Crystal; Space group; Functional; Energy of formation [eV per atom]
Sb2Te2Se; P-3m1, no. 164; r2SCAN+rVV10; -0.20
NiRhO3; R-3, no. 148; r2SCAN meta-GGA; -0.96
Sc4In2O9; P-3c1, no. 165; HSE06 hybrid DFT; -2.98
Cu2CdO4; P2/c, no. 13; r2SCAN+rVV10; -0.80
BaGeSi; Pmn21, no. 31; r2SCAN meta-GGA; -0.54
CoFeN2; P-4m2, no. 115; r2SCAN meta-GGA; 0.02
V11ReSi4; P-42m, no. 111; r2SCAN meta-GGA; -0.55
Tc2Os3C; P-3m1; r2SCAN meta-GGA; -0.03
Ag2SnTe3; Cmc21; r2SCAN+rVV10; -0.11
LiZnAlP2; I212121, no. 24; r2SCANh; -0.67
As2Te2Se; R-3m, no. 166; r2SCAN+rVV10; -0.05
ScZr6N8; Fm-3m, no. 225; r2SCAN meta-GGA; -1.90
Ti4MoN3; Cmcm, no. 63; r2SCAN meta-GGA; -1.47
HgZn4Si5As10; C2, no. 5; r2SCANh; -0.25